Lu- and Ta-codoped o-ZrO₂ (Pca2₁), Lu at 3.12% and Ta at 3.12% of the cation sublattice, zero pressure, one Zr₃₀LuTaO₆₄ SQS
functional: r2SCAN+rVV10
V/N_cation: 33.89 Å³
average polar anion displacement relative to the fluorite structure: 0.287 Å

Pb-substituted Pbca ZrO₂ (antipolar orthorhombic), Pb/(all cations) = 9.38%, compensating O vacancy site fraction = 4.69%, zero pressure, one Zr₂₉Pb₃O₆₁ SQS
functional: r2SCAN+rVV10
V/N_cation: 34.24 Å³

AlN (wurtzite), Er content 8.33% of cation sites, σ = 0, Al₄₄Er₄N₄₈ SQS (one configuration), homogeneous P reversal, wurtzite → h-BN-like → inverted wurtzite
functional: r2SCAN+rVV10
remark: 4f levels left out
volume per cation at the transition state: 20.60 Å³
c/a at the transition state: 1.284
calculated band gap (at the transition state): 3.37 eV

polar orthorhombic HfO₂ with Ti substituting for 6.25% of the cations, (111) film, equibiaxial strain +3%, one SQS realization, cell contents Hf₃₀Ti₂O₆₄
functional: r2SCAN+rVV10
V/N_cation: 34.05 Å³
average polar anion displacement relative to the fluorite structure: 0.218 Å
mean in-plane stress (tensile positive): 7.5 GPa